Relaxed structures from a DFT study of N on S's site at the S core of the 30° Shockley partial in ZnS (F-43m)

They can include metastable forms and reference structures, such as a clean host or a free molecule. Learned potentials proposed many of the starting structures, and made any amorphous part.

The defect in the dipole's cell (NS287Zn288, charge -1), relaxed in r2SCAN:
576
Lattice="20.4859 -18.6917 0.9476 19.2474 18.6917 -1.1336 0 0 15.2456" pbc="T T T"
Zn 12.668 9.669 -0.458
Zn 25.913 9.775 -0.522
S 12.692 12.033 -0.459
S 25.905 12.077 -0.485
S 21.557 5.832 -0.361
Zn 17.104 6.569 -0.36
Zn 23.735 6.642 -0.42
S 17.102 8.916 -0.396
S 23.72 8.958 -0.439
Zn 19.303 9.706 -0.392
S 19.319 12.043 -0.375
Zn 14.912 12.794 -0.387
Zn 21.528 12.845 -0.403
Zn 21.607 3.505 -0.275
S 21.561 15.175 -0.339
Zn 17.185 15.935 -0.302
S 24.023 -0.403 -0.072
Zn 19.593 0.379 -0.086
Zn 26.148 0.443 -0.104
Zn 12.963 0.288 -0.008
S 22 -3.501 0.094
Zn 17.498 -2.737 0.109
Zn 24.189 -2.743 0.116
S 15.339 -3.504 0.216
S 28.748 -3.448 0.222
Zn 28.735 -5.838 0.311
S 13.238 -6.596 0.398
Zn 30.988 -2.781 0.541
Zn 8.874 -5.819 0.577
S 35.443 -3.548 0.627
S 8.887 -3.537 0.666
Zn 11.204 -2.807 0.722
Zn 4.538 -2.711 0.741
S 4.587 -0.376 0.848
S 31.176 -0.402 0.808
S 37.77 -0.413 0.758
Zn 35.605 0.385 0.803
Zn 2.431 0.408 0.915
Zn 9.205 0.258 1.004
S 35.744 2.713 0.983
Zn 4.843 3.509 1.097
Zn 31.469 3.612 1.115
S 9.338 2.65 1.225
S 31.446 5.901 1.184
Zn 29.252 0.63 1.318
S 29.254 2.873 1.35
Zn 7.127 6.578 1.259
S 11.563 5.754 1.416
Zn 27.03 6.713 1.357
S 27.034 9.01 1.369
Zn 24.824 12.87 1.43
Zn 11.578 3.355 1.469
S 24.862 5.864 1.481
Zn 13.766 6.533 1.496
Zn 20.427 6.602 1.542
S 13.778 8.899 1.455
S 20.414 8.934 1.512
Zn 15.985 9.676 1.506
Zn 22.611 9.739 1.471
S 16.01 12.026 1.518
S 22.614 12.061 1.496
Zn 18.223 12.814 1.534
S 16.108 2.68 1.609
S 22.738 2.72 1.639
Zn 18.284 3.468 1.636
Zn 24.885 3.552 1.558
S 18.239 5.811 1.551
S 18.265 15.154 1.598
Zn 20.487 15.958 1.576
S 20.73 -0.4 1.832
S 27.324 -0.386 1.831
Zn 16.267 0.326 1.82
Zn 22.887 0.395 1.816
S 14.142 -0.474 1.882
S 23.085 -15.945 2.027
S 18.675 -3.506 2.006
S 25.354 -3.491 2.041
Zn 20.849 -2.733 1.986
Zn 18.708 -15.17 2.059
S 18.761 -12.841 2.128
S 25.375 -12.831 2.12
Zn 20.97 -12.051 2.102
S 20.983 -9.715 2.121
Zn 23.189 -8.945 2.128
S 16.545 -6.61 2.148
S 23.183 -6.601 2.092
Zn 18.723 -5.831 2.091
Zn 25.386 -5.848 2.131
Zn 13.923 -2.852 2.098
Zn 27.56 -2.756 2.089
Zn 14.407 -12.018 2.212
S 14.386 -9.718 2.249
S 27.623 -9.744 2.197
Zn 16.575 -8.918 2.166
S 29.849 -6.616 2.234
N 12.136 -3.575 2.247
Zn 29.838 -8.994 2.286
Zn 12.148 -5.49 2.271
Zn 9.997 -8.868 2.394
S 10.001 -6.582 2.447
Zn 32.074 -5.891 2.389
S 32.111 -3.524 2.449
Zn 34.354 -2.775 2.535
S 5.583 -3.509 2.638
Zn 7.817 -2.719 2.572
S 34.481 -0.425 2.697
Zn 32.352 0.43 2.737
Zn 38.882 0.393 2.672
S 1.317 -0.392 2.811
S 7.84 -0.403 2.76
Zn 5.722 0.396 2.759
Zn 34.696 3.533 2.899
S 5.937 2.741 3.002
S 32.481 2.737 3.003
Zn 8.219 3.405 3.118
Zn 30.351 6.7 3.103
S 8.224 5.791 3.171
Zn 28.117 3.648 3.267
S 28.145 5.93 3.251
Zn 10.448 6.53 3.305
S 10.455 8.911 3.256
Zn 25.913 9.777 3.281
S 25.905 12.079 3.324
S 12.765 2.66 3.414
S 14.911 5.796 3.413
S 21.557 5.833 3.449
Zn 17.107 6.572 3.449
Zn 23.735 6.643 3.388
S 17.102 8.918 3.415
S 23.72 8.959 3.37
Zn 12.668 9.668 3.353
Zn 19.304 9.707 3.418
S 12.692 12.032 3.352
S 19.318 12.043 3.437
Zn 14.912 12.793 3.424
Zn 21.527 12.844 3.408
S 26.009 2.747 3.469
Zn 14.949 3.438 3.491
Zn 21.607 3.505 3.535
S 21.556 15.174 3.475
Zn 17.185 15.935 3.51
S 19.439 2.711 3.554
S 10.947 -0.596 3.678
S 17.436 -0.405 3.739
S 24.023 -0.403 3.738
Zn 19.592 0.379 3.721
Zn 26.148 0.442 3.707
Zn 11.228 -2.87 3.845
Zn 12.985 0.303 3.76
Zn 22.001 -15.168 3.936
S 15.34 -3.514 3.949
S 22 -3.501 3.904
Zn 17.497 -2.736 3.884
Zn 24.189 -2.743 3.927
S 19.779 -15.963 3.958
S 22.061 -12.828 4.004
Zn 24.281 -12.061 4.024
Zn 17.678 -12.044 4.04
S 24.301 -9.711 4.038
Zn 19.874 -8.937 4.027
S 19.857 -6.607 3.998
S 26.524 -6.598 4.048
Zn 22.048 -5.839 3.991
S 28.748 -3.449 4.033
S 15.475 -12.843 4.106
S 17.678 -9.723 4.066
Zn 26.518 -8.963 4.092
Zn 13.273 -8.889 4.145
S 13.231 -6.601 4.12
Zn 15.406 -5.816 4.056
Zn 28.735 -5.838 4.122
S 11.08 -9.699 4.284
Zn 8.871 -5.813 4.346
S 8.917 -3.532 4.423
S 35.443 -3.548 4.439
Zn 30.988 -2.781 4.352
Zn 4.53 -2.711 4.554
S 31.176 -0.402 4.62
S 37.77 -0.413 4.569
Zn 35.605 0.385 4.614
S 4.583 -0.377 4.659
Zn 2.428 0.408 4.726
Zn 9.179 0.241 4.785
S 35.743 2.713 4.794
Zn 4.842 3.508 4.905
Zn 31.468 3.611 4.925
S 9.338 2.642 5.037
S 31.445 5.901 4.993
Zn 29.251 0.63 5.129
Zn 7.126 6.579 5.066
S 29.254 2.873 5.16
S 11.563 5.755 5.228
Zn 27.024 6.698 5.167
S 27.015 8.994 5.18
Zn 24.825 12.876 5.236
Zn 11.576 3.356 5.276
S 24.855 5.858 5.292
Zn 13.766 6.534 5.306
S 13.778 8.9 5.266
S 20.418 8.94 5.323
Zn 15.985 9.676 5.317
Zn 22.614 9.742 5.28
S 16.01 12.026 5.33
S 22.617 12.065 5.307
Zn 18.223 12.814 5.346
S 16.121 2.706 5.421
S 22.736 2.717 5.449
Zn 18.299 3.482 5.446
Zn 24.883 3.546 5.369
S 18.245 5.821 5.363
Zn 20.433 6.608 5.353
S 18.264 15.155 5.41
Zn 20.484 15.959 5.389
S 20.728 -0.4 5.642
S 27.324 -0.386 5.642
Zn 16.301 0.365 5.629
Zn 22.886 0.392 5.626
S 14.163 -0.414 5.693
S 23.084 -15.944 5.838
S 18.665 -3.502 5.804
Zn 20.844 -2.734 5.793
Zn 18.708 -15.17 5.87
S 18.76 -12.841 5.939
S 25.375 -12.832 5.931
Zn 20.969 -12.051 5.913
S 20.983 -9.715 5.933
Zn 23.188 -8.945 5.939
S 23.182 -6.6 5.903
Zn 18.726 -5.827 5.898
Zn 25.385 -5.848 5.942
S 25.354 -3.491 5.852
Zn 27.56 -2.756 5.9
Zn 14.239 -2.744 5.862
Zn 14.405 -12.015 6.018
S 14.378 -9.712 6.045
S 27.622 -9.743 6.007
Zn 16.573 -8.925 5.975
S 16.546 -6.613 5.954
S 29.849 -6.616 6.045
S 12.101 -3.568 5.987
Zn 29.838 -8.993 6.096
Zn 12.171 -5.841 6.057
Zn 9.974 -8.913 6.202
S 9.958 -6.624 6.248
Zn 32.075 -5.891 6.201
S 32.111 -3.524 6.261
Zn 34.355 -2.775 6.347
Zn 7.849 -2.709 6.332
S 5.604 -3.503 6.439
S 34.481 -0.425 6.509
Zn 32.352 0.429 6.548
Zn 38.882 0.394 6.484
S 1.316 -0.392 6.623
S 7.839 -0.4 6.566
Zn 5.717 0.396 6.565
Zn 34.695 3.533 6.709
S 5.935 2.741 6.811
S 32.48 2.737 6.814
Zn 8.214 3.416 6.918
Zn 30.349 6.69 6.915
S 8.223 5.798 6.979
Zn 28.116 3.644 7.079
S 28.142 5.926 7.062
Zn 10.448 6.533 7.116
S 10.456 8.913 7.068
Zn 25.909 9.774 7.095
S 25.902 12.077 7.134
S 12.768 2.67 7.226
S 14.913 5.803 7.225
Zn 23.736 6.643 7.201
S 17.104 8.922 7.226
S 23.717 8.959 7.182
Zn 12.669 9.669 7.164
Zn 19.306 9.71 7.23
S 12.692 12.033 7.164
S 19.32 12.046 7.248
Zn 14.913 12.794 7.235
Zn 21.529 12.846 7.219
S 26.007 2.745 7.28
Zn 14.954 3.448 7.304
Zn 21.611 3.507 7.347
S 21.557 5.834 7.261
Zn 17.11 6.577 7.261
S 21.564 15.176 7.283
Zn 17.185 15.936 7.323
S 19.442 2.715 7.367
S 10.935 -0.531 7.496
S 24.021 -0.404 7.549
Zn 19.601 0.384 7.535
Zn 26.147 0.44 7.518
S 17.444 -0.399 7.553
Zn 12.999 0.32 7.593
Zn 22 -15.168 7.747
S 21.997 -3.501 7.712
Zn 17.542 -2.729 7.71
Zn 24.187 -2.744 7.737
S 19.778 -15.962 7.77
S 22.06 -12.828 7.816
Zn 24.281 -12.06 7.835
S 24.3 -9.71 7.849
Zn 19.873 -8.936 7.837
S 19.855 -6.606 7.807
Zn 22.048 -5.839 7.801
S 15.378 -3.511 7.787
S 28.748 -3.449 7.844
S 15.473 -12.841 7.914
Zn 17.678 -12.045 7.851
S 17.675 -9.723 7.876
Zn 26.518 -8.963 7.903
S 26.523 -6.597 7.859
Zn 15.429 -5.824 7.863
Zn 28.735 -5.838 7.933
Zn 11.05 -2.74 7.944
Zn 13.285 -8.935 7.97
S 13.256 -6.64 7.973
S 11.078 -9.707 8.095
Zn 8.87 -5.832 8.167
Zn 30.988 -2.781 8.164
S 8.849 -3.54 8.25
S 35.443 -3.547 8.251
Zn 4.541 -2.71 8.357
S 31.177 -0.402 8.432
S 37.769 -0.412 8.382
Zn 35.605 0.387 8.426
S 4.586 -0.375 8.47
Zn 2.429 0.408 8.536
Zn 9.148 0.294 8.591
S 35.742 2.716 8.606
Zn 4.841 3.51 8.715
Zn 31.468 3.608 8.738
S 9.33 2.672 8.847
S 31.445 5.898 8.806
Zn 29.251 0.627 8.941
Zn 7.125 6.581 8.876
S 29.253 2.871 8.972
S 11.563 5.759 9.04
Zn 27.023 6.697 8.98
S 27.014 8.995 8.992
Zn 11.578 3.363 9.09
S 24.855 5.859 9.104
Zn 13.767 6.538 9.119
S 13.779 8.903 9.078
S 20.417 8.94 9.135
Zn 15.987 9.678 9.129
Zn 22.613 9.742 9.094
S 16.012 12.028 9.142
S 22.617 12.065 9.118
Zn 24.825 12.873 9.052
S 16.121 2.707 9.233
Zn 24.884 3.547 9.181
S 18.245 5.823 9.175
Zn 20.433 6.609 9.165
Zn 18.225 12.816 9.158
S 18.27 15.156 9.221
Zn 20.493 15.959 9.201
S 22.737 2.718 9.262
Zn 18.3 3.484 9.259
Zn 16.308 0.368 9.444
Zn 22.889 0.394 9.439
S 14.166 -0.41 9.512
S 20.731 -0.399 9.456
S 27.322 -0.388 9.453
S 23.085 -15.945 9.648
S 18.68 -3.503 9.628
Zn 20.857 -2.732 9.609
Zn 18.707 -15.169 9.683
S 25.375 -12.831 9.741
Zn 20.968 -12.05 9.725
S 20.981 -9.714 9.744
S 23.181 -6.6 9.715
Zn 18.733 -5.829 9.713
S 25.351 -3.491 9.664
Zn 27.558 -2.757 9.712
Zn 14.247 -2.732 9.694
S 18.758 -12.84 9.751
Zn 14.408 -12.029 9.835
S 27.622 -9.741 9.817
Zn 16.577 -8.927 9.789
Zn 23.187 -8.945 9.751
S 16.55 -6.612 9.77
Zn 25.385 -5.849 9.753
S 14.386 -9.726 9.87
Zn 29.838 -8.992 9.908
S 29.849 -6.615 9.856
Zn 12.159 -5.846 9.89
S 12.108 -3.564 9.867
Zn 9.975 -8.92 10.016
Zn 32.075 -5.891 10.012
S 9.954 -6.626 10.065
S 32.111 -3.524 10.072
Zn 34.354 -2.774 10.158
Zn 7.818 -2.698 10.183
S 5.592 -3.504 10.256
S 34.481 -0.424 10.32
Zn 38.884 0.393 10.295
S 1.32 -0.391 10.436
S 7.839 -0.389 10.376
Zn 5.712 0.4 10.382
Zn 32.352 0.43 10.361
Zn 34.695 3.534 10.524
S 5.932 2.745 10.624
S 32.48 2.737 10.627
Zn 8.207 3.428 10.736
Zn 30.35 6.69 10.728
S 8.221 5.806 10.792
Zn 28.117 3.644 10.891
S 28.143 5.926 10.874
Zn 10.449 6.535 10.929
S 10.456 8.915 10.88
Zn 25.909 9.775 10.91
S 25.902 12.079 10.948
S 12.766 2.667 11.037
S 14.912 5.802 11.037
Zn 23.735 6.643 11.013
S 17.104 8.921 11.038
S 23.718 8.959 10.994
Zn 12.669 9.67 10.977
Zn 19.306 9.71 11.043
S 12.693 12.034 10.975
Zn 14.913 12.795 11.047
Zn 21.53 12.847 11.033
S 26.008 2.745 11.092
Zn 14.952 3.447 11.118
S 21.557 5.834 11.074
Zn 17.109 6.576 11.074
S 19.321 12.046 11.06
S 21.567 15.177 11.098
Zn 17.186 15.935 11.133
S 19.442 2.715 11.179
Zn 21.61 3.507 11.16
S 10.935 -0.544 11.325
Zn 19.6 0.384 11.348
Zn 26.148 0.44 11.331
S 17.443 -0.4 11.366
S 24.022 -0.404 11.362
Zn 12.995 0.318 11.423
S 21.997 -3.5 11.531
Zn 17.544 -2.729 11.531
S 19.779 -15.963 11.581
Zn 22.001 -15.168 11.558
S 22.061 -12.828 11.626
Zn 24.281 -12.06 11.646
S 19.856 -6.606 11.623
Zn 22.048 -5.839 11.615
S 15.381 -3.512 11.606
Zn 24.187 -2.744 11.552
S 15.473 -12.841 11.734
Zn 17.677 -12.044 11.665
S 17.675 -9.721 11.692
S 24.301 -9.71 11.66
Zn 26.518 -8.963 11.715
Zn 19.873 -8.936 11.652
S 26.523 -6.598 11.67
Zn 15.43 -5.824 11.682
Zn 28.735 -5.838 11.744
S 28.747 -3.448 11.655
Zn 13.286 -8.937 11.79
S 13.258 -6.642 11.789
S 11.079 -9.707 11.908
Zn 11.056 -2.731 11.869
Zn 8.87 -5.829 11.997
Zn 30.988 -2.781 11.975
S 8.848 -3.537 12.075
S 35.444 -3.547 12.061
Zn 4.545 -2.71 12.185
S 31.176 -0.402 12.243
S 37.77 -0.413 12.192
Zn 35.606 0.386 12.237
S 4.59 -0.375 12.286
Zn 9.142 0.295 12.404
Zn 2.432 0.408 12.351
S 35.744 2.714 12.418
Zn 4.841 3.51 12.531
Zn 31.469 3.612 12.55
S 31.445 5.902 12.62
S 9.328 2.673 12.656
Zn 7.126 6.581 12.694
Zn 29.251 0.631 12.753
S 29.254 2.874 12.785
Zn 27.024 6.698 12.792
S 27.015 8.994 12.804
Zn 11.576 3.359 12.904
S 11.563 5.757 12.852
S 24.856 5.858 12.916
Zn 13.766 6.535 12.933
S 13.778 8.9 12.89
S 20.418 8.94 12.947
Zn 15.986 9.676 12.941
Zn 22.615 9.744 12.907
S 22.621 12.067 12.931
Zn 24.83 12.881 12.869
S 16.117 2.703 13.044
Zn 24.883 3.547 12.993
S 18.244 5.82 12.986
Zn 20.432 6.608 12.978
S 16.011 12.026 12.953
Zn 18.224 12.814 12.969
S 18.266 15.154 13.032
Zn 20.487 15.958 13.011
S 22.736 2.717 13.074
Zn 18.296 3.481 13.072
S 14.162 -0.421 13.326
S 20.729 -0.4 13.268
S 27.323 -0.386 13.265
Zn 16.299 0.362 13.26
Zn 22.887 0.392 13.251
Zn 20.846 -2.734 13.426
S 23.085 -15.945 13.461
Zn 18.709 -15.17 13.494
Zn 20.97 -12.051 13.536
S 23.182 -6.601 13.527
Zn 18.728 -5.827 13.528
S 18.667 -3.501 13.453
S 25.354 -3.491 13.475
Zn 14.243 -2.753 13.53
Zn 27.56 -2.756 13.523
S 18.76 -12.841 13.562
S 25.375 -12.83 13.554
S 20.983 -9.715 13.555
S 27.622 -9.741 13.63
Zn 16.573 -8.922 13.604
Zn 23.189 -8.945 13.562
S 16.547 -6.609 13.587
Zn 25.386 -5.849 13.565
Zn 14.405 -12.014 13.652
S 14.379 -9.71 13.698
Zn 29.838 -8.992 13.72
S 29.849 -6.615 13.668
Zn 12.174 -5.842 13.721
S 12.114 -3.572 13.744
Zn 9.975 -8.913 13.831
Zn 32.075 -5.891 13.824
S 9.958 -6.624 13.882
S 32.111 -3.524 13.883
Zn 34.355 -2.774 13.969
Zn 7.864 -2.691 14.033
S 5.614 -3.498 14.075
S 34.481 -0.425 14.131
Zn 38.883 0.393 14.106
S 1.318 -0.392 14.247
S 7.856 -0.382 14.199
Zn 5.727 0.396 14.197
Zn 32.352 0.43 14.171
Zn 34.696 3.533 14.333
S 5.934 2.744 14.437
S 32.481 2.737 14.438
Zn 30.351 6.702 14.541
Zn 8.212 3.414 14.556
S 8.223 5.797 14.607
Zn 28.117 3.649 14.703
S 28.145 5.931 14.686
Zn 10.448 6.533 14.741
S 10.455 8.913 14.691
S 12.755 2.644 14.847
S 14.908 5.79 14.849
S 26.009 2.747 14.904
Zn 14.94 3.429 14.931
S 19.438 2.711 14.99
S 10.947 -0.672 15.172
S 17.438 -0.406 15.177
S 19.78 -15.963 15.393
Zn 22.001 -15.168 15.371
S 22.061 -12.829 15.438
S 19.857 -6.607 15.433
Zn 22.048 -5.839 15.426
S 15.475 -12.843 15.542
Zn 24.281 -12.061 15.459
Zn 17.679 -12.043 15.476
S 17.678 -9.722 15.502
S 24.301 -9.711 15.472
Zn 26.519 -8.963 15.528
Zn 19.874 -8.937 15.462
S 26.524 -6.598 15.483
Zn 15.408 -5.807 15.49
Zn 13.276 -8.883 15.618
S 11.082 -9.697 15.721
